[DFT-PBEsol] zinc-blende boron phosphide (F-43m), lanthanum incorporated on the boron sublattice, charge state +1, 1 unpaired electron, off-center La (remark: rough, as its electronic state depends on the k-points; sensitive to a small gap between the defect's levels): on-site force constant of La (softest direction) = 8.2 eV/Å², on-site force constant of La (intermediate direction) = 16.8 eV/Å², on-site force constant of La (stiffest direction) = 21.8 eV/Å²